{"formula": "Al1 C3 Ti5 V1", "sg": "R3m", "case": "neutral point defect Al_V, supercell size: 40 atoms", "xc": "PBEsol", "mean outward relaxation of the nearest neighbours around the defect [Å]": 0.007, "max. displacement of host atoms [Å]": 0.245}
{"formula": "ordered LaP0.8Sb0.2", "sg": "C2/m", "case": "neutral point defect V_P (site 1 of 2), supercell size: 30 atoms", "xc": "r2SCAN", "mean outward relaxation of the nearest neighbours around the defect [Å]": 0.131, "max. displacement of host atoms [Å]": 0.175}